First-principles data

Compound & Space group & System & Method & Result \\
\hline
NpIrSn & P-62m & - & GGA-PBEsol & lattice constant a 7.295 Å; lattice constant c 3.979 Å; density 14.89 g/cm³; mean distance to the nearest neighbour 2.812 Å; shortest distance between two atoms 2.722 Å \\
Ta2O5 & Pbam, #55 & - & r²SCAN & lattice constant a 5.643 Å; lattice constant b 12.02 Å; lattice constant c 3.569 Å \\
IrCo3Ni & R3m, #160 & - & GGA-PBEsol & lattice constant a 2.557 Å; lattice constant c 30.32 Å; density 12.41 g/cm³; mean distance to the nearest neighbour 2.467 Å; shortest distance between two atoms 2.439 Å \\
In2SeS & P3m1, #156 & point defect Te_{Se} (site 2 of 3), 1-in-9 replacement & r2SCAN+D3(BJ) & lattice constant a 3.964 Å; lattice constant c 24.97 Å; mean distance from the doped site to its 3 nearest neighbours 2.791 Å; change in volume per atom 1.349 % \\